Simulation summary

| Compound | System | Method | Remark | Core-level Hf 4f7/2 binding-energy shift (relative to Hf bonded to 4 I in gaseous HfI4) [eV] | Initial-state part of the Hf 4f7/2 shift (relative to Hf bonded to 4 I in gaseous HfI4) [eV] | Final-state (screening) part of the Hf 4f7/2 shift (relative to Hf bonded to 4 I in gaseous HfI4) [eV] |
|---|---|---|---|---|---|---|
| hydroxylated (-111) face of monoclinic-phase HfO2 bearing 2.3 terminal and 2.3 bridging OH groups per square nanometer | Hf atom (in HfI3; bonded to 3 I, and to 3 O of the surface) of the adsorbed product of the step O-H* + HfI4 → O-HfI3* + HI, adsorbed at an areal density of 0.76/nm² | r²SCAN ΔSCF on r²SCAN+rVV10 geometries | not checked against measurements; the product may have lower forms; less sure for a transition metal in a compound | -1.63 | -1.00 | -0.63 |